First-principles data

Q: What does GGA-PBEsol give for BaTiO3 in the perovskite structure with 2 Na and 2 Nb substituting for Ba and Ti, respectively, per 8 f.u. (one fully relaxed SQS supercell, Cm symmetry, a_pc ≤ b_pc ≤ c_pc) (remark: the same calculation in PBEsol on the r2SCAN+rVV10 structure missed its lab check)?
A: The optical permittivity along a is 6.01, the optical permittivity along b is 6.01 and the optical permittivity along c is 5.58.

Task: estimate the DFT-LDA result for BaTiO3 in the perovskite structure with 1 Zn and 2 La substituting for Ti and Ba, respectively, per 8 f.u. (lowest-energy configuration found, zero stress, space group Cm, pseudocubic axes with a ≤ b ≤ c) (remark: the same calculation in PBEsol on the r2SCAN+rVV10 structure missed its lab check).
Answer: optical permittivity along a 6.23, optical permittivity along b 6.04 and optical permittivity along c 6.04

Task: estimate the GGA-PBEsol result for perovskite-structured NaTaO3 ((001) film, biaxial ε_∥ = +2%, SG Cm, pc axes a ≤ b) (remark: the same calculation in PBEsol on the r2SCAN+rVV10 structure missed its lab check).
Answer: optical permittivity along a 5.08, optical permittivity along b 5.21 and optical permittivity along c 5.19

Task: estimate the GGA-PBEsol result for a cell of 16 BaO formula units in the NaCl structure with 4 Ca substituting for Ba (single SQS, zero stress, space group P1, pseudocubic axes with a ≤ b ≤ c) (remark: the same calculation in PBEsol on the r2SCAN+rVV10 structure missed its lab check).
Answer: optical permittivity along a 4.28, optical permittivity along b 4.30 and optical permittivity along c 4.24

Task: estimate the PBEsol on r²SCAN+rVV10 geometries result for perovskite BaZrO3 with 1 Zn for Zr and 2 Ta for Zr in 8 formula units (lowest arrangement found, stress-free, space group P4/mmm, pseudocubic axes a ≤ b ≤ c) (remark: this method missed its lab check; its symmetry isn't settled).
Answer: optical permittivity along a 4.97, optical permittivity along b 4.97 and optical permittivity along c 4.97

Q: What does DFT-LDA give for perovskite SrHfO3 with 1 Hf replaced by Ge in a supercell of 8 formula units (unstressed P-1 structure, pseudo-cubic axes ordered a ≤ b ≤ c) (remark: the same calculation in PBEsol on the r2SCAN+rVV10 structure missed its lab check; functionals give different space groups)?
A: The optical permittivity along a is 4.44, the optical permittivity along b is 4.46 and the optical permittivity along c is 4.47.

Q: What does GGA-PBEsol give for a SrTiO3–SrHfO3 perovskite superlattice with (110) orientation (cation planes per layer: 1 and 3, stress: zero, space group: P21, axes: pseudocubic with a ≤ b) (remark: the same calculation in PBEsol on the r2SCAN+rVV10 structure missed its lab check)?
A: The optical permittivity along a is 4.75, the optical permittivity along b is 4.75 and the optical permittivity along c is 4.60.

Task: estimate the DFT-LDA result for perovskite-structured KNbO3 ((111) epilayer with -2% biaxial strain, sp. gr. R3m, pseudocubic a ≤ b ≤ c) (remark: the same calculation in PBEsol on the r2SCAN+rVV10 structure missed its lab check).
Answer: optical permittivity along a 5.94, optical permittivity along b 5.94 and optical permittivity along c 5.94

Q: What does DFT-LDA give for perovskite CaTiO3 with 1 In_Ti and 1 Nb_Ti substitutions in 8 formula units (minimum-energy configuration among those sampled, fully optimized, P1 symmetry, a ≤ b ≤ c in pseudocubic notation) (remark: the same calculation in PBEsol on the r2SCAN+rVV10 structure missed its lab check)?
A: The optical permittivity along a is 5.81, the optical permittivity along b is 5.81 and the optical permittivity along c is 5.77.

Task: estimate the DFT-LDA result for rutile-type TiO2 with 1 In and 1 V substituted on the Ti sublattice per 16-formula-unit cell (minimum-energy configuration among those examined, no residual stress, sp. gr. Cm, rutile parent-cell axes (a ≤ b)) (remark: the same calculation in PBEsol on the r2SCAN+rVV10 structure missed its lab check).
Answer: optical permittivity along a 7.19, optical permittivity along b 7.19 and optical permittivity along c 8.40

Q: What does PBEsol on r²SCAN+rVV10 geometries give for perovskite SrZrO3 with 4 Sn for Zr in 8 formula units (one quasi-random cell, stress-free, space group P-1, pseudocubic axes a ≤ b ≤ c) (remark: this method missed its lab check)?
A: The optical permittivity along a is 4.45, the optical permittivity along b is 4.47 and the optical permittivity along c is 4.48.

Task: estimate the DFT-LDA result for 16-formula-unit rock-salt MgO supercell with 2 Sc_Mg and 2 N_O (lowest arrangement found, stress-free, space group Fmmm, pseudocubic axes a ≤ b ≤ c) (remark: the same calculation in PBEsol on the r2SCAN+rVV10 structure missed its lab check).
Answer: optical permittivity along a 3.52, optical permittivity along b 3.71 and optical permittivity along c 3.71

Q: What does DFT-LDA give for anatase TiO2 co-doped with 1 Zn and 2 Ta on Ti sites per 16 formula units (most stable ordering identified (P-4m2), optimized at zero stress, undistorted anatase axes labeled so that a ≤ b) (remark: the same calculation in PBEsol on the r2SCAN+rVV10 structure missed its lab check)?
A: The optical permittivity along a is 6.53, the optical permittivity along b is 6.53 and the optical permittivity along c is 5.88.